{"compound": "monoclinic K8Cu3Co2O10", "space_group": "Cm, #8", "method": "PBE+U", "formation enthalpy [eV per atom]": -1.4}
{"compound": "tetragonal AgV2Sb3", "space_group": "P-4m2, #115", "method": "GGA-PBEsol", "formation enthalpy [eV per atom]": 0.0}